Calculated properties

a test of r2SCAN+U's magnetic order (no splitting calculated) run on HTB-FeF3 finished: HSE06-calculated average altermagnetic (AM) splitting of opposite-spin bands = 0.000 eV
a test of r2SCAN+U's magnetic order (no splitting calculated) run on AgMo2O2(PO4)(P2O7) [P21/c] (remark: not an altermagnet, but too close in energy to one to be ranked) finished: HSE06-calculated average altermagnetic (AM) splitting of opposite-spin bands = 0.000 eV
HSE06 run on BiCuO3 [R3c] finished: HSE06-calculated average altermagnetic (AM) splitting of opposite-spin bands = 0.042 eV
a test of r2SCAN+U's magnetic order (no splitting calculated) run on V2MoO4 [P4122] (remark: not an altermagnet) finished: HSE06-calculated average altermagnetic (AM) splitting of opposite-spin bands = 0.000 eV
a test of r2SCAN's magnetic order (no splitting calculated) run on AlRuO4 [P-421m] (remark: not an altermagnet) finished: HSE06-calculated average altermagnetic (AM) splitting of opposite-spin bands = 0.000 eV
a study of an altermagnet's splitting in HSE06 (with r2SCAN's k-mesh correction) run on Na4Ni3AuF12 [P21/c] (remark: from a coarse k-mesh) finished: HSE06-calculated average altermagnetic (AM) splitting of opposite-spin bands = 0.069 eV
a test of r2SCAN+rVV10's magnetic order (no splitting calculated) run on Rb2PdCr2Te4 [P42/nnm] (remark: not an altermagnet) finished: HSE06-calculated average altermagnetic (AM) splitting of opposite-spin bands = 0.000 eV
a test of r2SCAN's magnetic order (no splitting calculated) run on KNa2NiO2 [I4/mmm] finished: HSE06-calculated average altermagnetic (AM) splitting of opposite-spin bands = 0.000 eV
a test of r2SCAN's magnetic order (no splitting calculated) run on Sr2Bi2NiMnGe2O12 [Cc] (remark: not an altermagnet) finished: HSE06-calculated average altermagnetic (AM) splitting of opposite-spin bands = 0.000 eV
HSE06 run on LiNiO2 [I41/a] finished: HSE06-calculated average altermagnetic (AM) splitting of opposite-spin bands = 0.075 eV
a study of an altermagnet's splitting in HSE06 (with r2SCAN+U's k-mesh correction) run on LiFe2O3 [Pnna] (remark: from a coarse k-mesh) finished: HSE06-calculated average altermagnetic (AM) splitting of opposite-spin bands = 0.480 eV
a test of r2SCAN+U's magnetic order (no splitting calculated) run on CsCeCl3 [Pnma] (remark: not an altermagnet) finished: HSE06-calculated average altermagnetic (AM) splitting of opposite-spin bands = 0.000 eV
HSE06 run on BiMnO2F [Cc] finished: HSE06-calculated average altermagnetic (AM) splitting of opposite-spin bands = 0.062 eV
a test of r2SCAN's magnetic order (no splitting calculated) run on Mn3MoN4 [I-42m] (remark: not an altermagnet) finished: HSE06-calculated average altermagnetic (AM) splitting of opposite-spin bands = 0.000 eV
a test of r2SCAN's magnetic order (no splitting calculated) run on Gd2GeO5 [P21/c] (remark: not an altermagnet, but too close in energy to one to be ranked) finished: HSE06-calculated average altermagnetic (AM) splitting of opposite-spin bands = 0.000 eV
a test of r2SCAN+U+rVV10's magnetic order (no splitting calculated) run on VI3 [P42/m] (remark: not an altermagnet) finished: HSE06-calculated average altermagnetic (AM) splitting of opposite-spin bands = 0.000 eV